{"compound": "Cs3LaY2S6", "space_group": "C2/m", "method": "r2SCAN+rVV10 shifted to the HSE06 gap", "refractive index in the long-wavelength limit": 2.15, "ε_inf": 4.64, "n at 589 nm": 2.25, "birefringence in the long-wavelength limit": 0.058, "589 nm birefringence": 0.072, "constringence": 15}
{"compound": "Ba3OS2", "space_group": "#164", "method": "r2SCAN+rVV10 shifted to the HSE06 gap", "refractive index in the long-wavelength limit": 2.09, "ε_inf": 4.36, "n at 589 nm": 2.18, "birefringence in the long-wavelength limit": 0.029, "589 nm birefringence": 0.031, "constringence": 15}
{"compound": "C10H11NO3S", "space_group": "P-1", "method": "r2SCAN+rVV10 shifted to the HSE06 gap", "refractive index in the long-wavelength limit": 1.76, "ε_inf": 3.11, "n at 589 nm": 1.82, "birefringence in the long-wavelength limit": 0.303, "589 nm birefringence": 0.366, "constringence": 17}
{"compound": "BaSrSb2", "space_group": "#189", "method": "r2SCAN+rVV10 shifted to the HSE06 gap", "refractive index in the long-wavelength limit": 2.94, "ε_inf": 8.61, "n at 589 nm": 4.16, "birefringence in the long-wavelength limit": 0.918, "589 nm birefringence": 3.009, "photon energy at which the direct absorption coefficient reaches 1 μm⁻¹ [eV]": 1.60}
{"compound": "Cs4Sn3Br10", "space_group": "#139", "method": "r2SCAN+rVV10 shifted to the HSE06 gap", "refractive index in the long-wavelength limit": 2.31, "ε_inf": 5.33, "n at 589 nm": 2.49, "birefringence in the long-wavelength limit": 0.234, "589 nm birefringence": 0.118, "photon energy at which the direct absorption coefficient reaches 1 μm⁻¹ [eV]": 1.13}
{"compound": "Mg3Ti9O20", "space_group": "#1", "method": "r2SCAN+U shifted to the HSE06 gap", "refractive index in the long-wavelength limit": 2.39, "ε_inf": 5.73, "n at 589 nm": 1.98, "birefringence in the long-wavelength limit": 0.317, "589 nm birefringence": 0.299, "photon energy at which the direct absorption coefficient reaches 1 μm⁻¹ [eV]": 0.94}
{"compound": "InCl2F", "space_group": "Immm", "method": "r2SCAN+rVV10 shifted to the HSE06 gap", "refractive index in the long-wavelength limit": 1.75, "ε_inf": 3.05, "n at 589 nm": 1.77, "birefringence in the long-wavelength limit": 0.176, "589 nm birefringence": 0.191, "constringence": 39}
{"compound": "Cs3MoF6", "space_group": "#139", "method": "r2SCAN+U shifted to the HSE06 gap", "refractive index in the long-wavelength limit": 1.54, "ε_inf": 2.38, "n at 589 nm": 1.56, "birefringence in the long-wavelength limit": 0.007, "589 nm birefringence": 0.007, "constringence": 58}
{"compound": "CsKAu4P2", "space_group": "#119", "method": "r2SCAN+rVV10 shifted to the HSE06 gap", "refractive index in the long-wavelength limit": 3.15, "ε_inf": 9.92, "n at 589 nm": 3.45, "birefringence in the long-wavelength limit": 0.414, "589 nm birefringence": 2.536, "photon energy at which the direct absorption coefficient reaches 1 μm⁻¹ [eV]": 1.25}
{"compound": "SrSn2F11", "space_group": "#65", "method": "r2SCAN shifted to the HSE06 gap", "refractive index in the long-wavelength limit": 1.39, "ε_inf": 1.92, "n at 589 nm": 1.39, "birefringence in the long-wavelength limit": 0.055, "589 nm birefringence": 0.062, "constringence": 65}
{"compound": "C20H16N4O16Pr2", "space_group": "#2", "method": "r2SCAN+rVV10 shifted to the HSE06 gap", "refractive index in the long-wavelength limit": 1.79, "ε_inf": 3.22, "n at 589 nm": 1.84, "birefringence in the long-wavelength limit": 0.351, "589 nm birefringence": 0.408, "constringence": 21}
{"compound": "SrZnOS", "space_group": "Pca21", "method": "r2SCAN shifted to the HSE06 gap", "refractive index in the long-wavelength limit": 2.01, "ε_inf": 4.05, "n at 589 nm": 2.08, "birefringence in the long-wavelength limit": 0.048, "589 nm birefringence": 0.055, "constringence": 21}
{"compound": "NaInAs2O7", "space_group": "C2/c", "method": "r2SCAN shifted to the HSE06 gap", "refractive index in the long-wavelength limit": 1.72, "ε_inf": 2.97, "n at 589 nm": 1.75, "birefringence in the long-wavelength limit": 0.023, "589 nm birefringence": 0.023, "constringence": 45}
{"compound": "K3Ba2WO6", "space_group": "#2", "method": "r2SCAN+U shifted to the HSE06 gap", "refractive index in the long-wavelength limit": 1.97, "ε_inf": 3.88, "n at 589 nm": 1.98, "birefringence in the long-wavelength limit": 0.082, "589 nm birefringence": 0.185, "photon energy at which the direct absorption coefficient reaches 1 μm⁻¹ [eV]": 1.56}
{"compound": "Mn5(HAsO4)2(AsO4)2·10H2O", "space_group": "#2", "experiment": "refractive index = 1.601 (geigerite, at 589 nm, least principal value)", "method": "r2SCAN+U shifted to the HSE06 gap", "refractive index in the long-wavelength limit": 1.64, "ε_inf": 2.68, "n at 589 nm": 1.66, "birefringence in the long-wavelength limit": 0.039, "589 nm birefringence": 0.042, "constringence": 47}
{"compound": "C12H12BrNO5", "space_group": "P21", "method": "r2SCAN+rVV10 shifted to the HSE06 gap", "refractive index in the long-wavelength limit": 1.81, "ε_inf": 3.29, "n at 589 nm": 1.92, "birefringence in the long-wavelength limit": 0.348, "589 nm birefringence": 0.515, "constringence": 7.5}
{"compound": "NaMn(SO4)2", "space_group": "#2", "method": "r2SCAN+U shifted to the HSE06 gap", "refractive index in the long-wavelength limit": 1.73, "ε_inf": 2.99, "n at 589 nm": 1.79, "birefringence in the long-wavelength limit": 0.162, "589 nm birefringence": 0.212, "constringence": 13}
{"compound": "TiSn9O20", "space_group": "C2/m", "method": "r2SCAN shifted to the HSE06 gap", "refractive index in the long-wavelength limit": 1.98, "ε_inf": 3.93, "n at 589 nm": 2.03, "birefringence in the long-wavelength limit": 0.104, "589 nm birefringence": 0.105, "constringence": 29}
{"compound": "Bi2ScAlO6", "space_group": "P21/c", "method": "r2SCAN shifted to the HSE06 gap", "refractive index in the long-wavelength limit": 2.42, "ε_inf": 5.84, "n at 589 nm": 2.52, "birefringence in the long-wavelength limit": 0.044, "589 nm birefringence": 0.050, "constringence": 19}
{"compound": "NbP4O12", "space_group": "C2/c", "method": "r2SCAN shifted to the HSE06 gap", "refractive index in the long-wavelength limit": 1.67, "ε_inf": 2.78, "n at 589 nm": 1.69, "birefringence in the long-wavelength limit": 0.084, "589 nm birefringence": 0.092, "photon energy at which the direct absorption coefficient reaches 1 μm⁻¹ [eV]": 2.89}
{"compound": "K5CaTaP4", "space_group": "#9", "method": "r2SCAN+rVV10 shifted to the HSE06 gap", "refractive index in the long-wavelength limit": 2.37, "ε_inf": 5.63, "n at 589 nm": 2.78, "birefringence in the long-wavelength limit": 0.064, "589 nm birefringence": 0.110, "photon energy at which the direct absorption coefficient reaches 1 μm⁻¹ [eV]": 2.22}
{"compound": "C9H10ClNO5S", "space_group": "P-1", "method": "r2SCAN+rVV10 shifted to the HSE06 gap", "refractive index in the long-wavelength limit": 1.77, "ε_inf": 3.12, "n at 589 nm": 1.82, "birefringence in the long-wavelength limit": 0.375, "589 nm birefringence": 0.427, "constringence": 18}
{"compound": "TlHgNpBr6", "space_group": "P312", "method": "r2SCAN+rVV10 shifted to the HSE06 gap", "refractive index in the long-wavelength limit": 2.17, "ε_inf": 4.72, "n at 589 nm": 2.53, "birefringence in the long-wavelength limit": 0.010, "589 nm birefringence": 0.673, "photon energy at which the direct absorption coefficient reaches 1 μm⁻¹ [eV]": 1.83}
{"compound": "RbBiMo2O8", "space_group": "#14", "method": "r2SCAN shifted to the HSE06 gap with spin–orbit coupling", "refractive index in the long-wavelength limit": 2.15, "ε_inf": 4.61, "n at 589 nm": 2.23, "birefringence in the long-wavelength limit": 0.069, "589 nm birefringence": 0.092, "constringence": 18}